Calculated properties

[DFT (PBEsol)] α-cristobalite SiO2(101) with 4.9 single silanols per nm², band of the bend of OH bonded to Si (mixed with the Si-O stretch of OH bonded to Si; the higher in wavenumber of 2 such; one mode per cell) at the reacting site before the step O-HfCl3* + iPrOH → O-HfCl2(OiPr)* + HCl (earlier: HfCl4 binds at O-H and loses Cl as HCl), 1.6 nm² cell (remark: not checked against measurements): IIR per cell (E ⊥ surface) = 57 km/mol